Computed values

lutetium yttrium oxide LuYO3 (Cm, no. 8) by PBEsol -> compression modulus 138 GPa
BiSbTe3 (R3m, no. 160) by r2SCAN+rVV10 -> computed minimum direct energy gap 0.222 eV
intermetallic LuIn3(111) slab (Pm-3m, no. 221), thickness t = 5.2 Å by PBE (remark: doubtful: it includes the strain energy of another functional's geometry) -> surface energy γ 0.7 J m⁻²
rock-salt ZrN (Fm-3m), (001) surface, 13.7 Å film by PBEsol -> surface energy γ 1.6 J m⁻²
magnesium zinc oxide Mg4ZnO5 (R-3m, no. 166) by vdW-DF-C09 -> computed largest eigenvalue gap in the neighborhood of the Fermi level 3.263 eV, computed energy separation between the highest filled and lowest empty states 3.263 eV
HfTa3C4 (Pm-3m), neutral Ta vacancy, 32-atom cell by LAK (remark: doubtful) -> density of states within about 0.4 eV of the Fermi energy 0.217 states/eV per atom
MgCdZn2S4 (P3m1), (11-20) surface, 7.8 Å film by PBEsol -> surface energy γ 0.4 J m⁻²
titanium molybdenum tungsten hydride Ti2MoWH2 (Cm, no. 8) by r2SCAN -> density of states within about 0.4 eV of the Fermi energy 0.574 states/eV per atom
Ca4BiSbO (Cmcm, no. 63) by rSCAN (remark: doubtful: it includes the strain energy of another functional's geometry) -> enthalpy of formation -1.8 eV atom⁻¹
EuTe (Fm-3m), (001) surface, 12.7 Å film by PBEsol -> net magnetization 3.5 Bohr magnetons per atom
Tl3VSe3S (R3m) by TPSS (remark: doubtful: it includes the strain energy of another functional's geometry) -> enthalpy of mixing ΔH_mix from the I-43m end members Tl3VSe4 and Tl3VS4 -0.895 meV atom⁻¹
intermetallic WCo(11-20) slab (P-6m2, no. 187), thickness t = 4.0 Å by MACE-MPA-0 (machine-learned potential) -> surface energy γ 2.6 J m⁻²
magnesium zinc oxide MgZnO2 (Pmc2_1, no. 26) by PBEsol -> lattice constant a 3.270 angstrom, unit-cell parameter b 5.609 angstrom, lattice constant c 5.158 angstrom
rubidium oxide RbO (Immm, no. 71), (100) slab, thickness t = 12.5 Å by HSE06@PBE -> computed minimum direct energy gap 2.440 eV
SnSi6Ge7 (Cm), neutral Li interstitial, 42-atom cell by PBE -> max. displacement of host atoms 0.109 angstrom
orthorhombic MgSiN2 (Pna21), (010) surface, 16.2 Å film by PBEsol -> electron affinity χ 2.5 eV
Na2AgBi3S6 (P-1) by PBE -> lattice constant a 4.051 angstrom, unit-cell parameter b 7.127 angstrom, lattice constant c 10.68 angstrom
In2CO (P3m1, no. 156) by r2SCAN -> computed energy gap 0.0 eV
R8 Ge, neutral Ge self-interstitial (Ge_{i}), relative to the pure elements, supercell of 32 atoms by PBEsol -> defect formation enthalpy ΔHf 2.1 eV
indium gallium magnesium oxide InGaMgO4 (R3m, no. 160), (11-20) slab, thickness t = 8.5 Å by PBE -> electron affinity χ 4.3 eV
gold indium antimonide Au2InSb (P2_1/m, no. 11), (100) slab, thickness t = 11.2 Å by r2SCAN+SOC (remark: doubtful) -> density of states within about 0.2 eV of the Fermi energy 0.351 states/eV per atom
TiPt3SSe7 (Pm), neutral Ti-on-Se antisite (site 7 of 7), 24-atom cell by r2SCAN+rVV10 -> density of states within about 0.4 eV of the Fermi energy 0.228 states/eV per atom
SnGe3SSe3 (R3m, no. 160), nanosheet, 1 layer thick by rev-vdW-DF2 -> cleavage energy 1.0 J m⁻²
B2 AlRh, neutral Al on the Rh site (AlRh), Rh-rich limit, 32-atom supercell by PET-OMat-S (machine-learned potential) -> defect formation enthalpy ΔHf 4.9 eV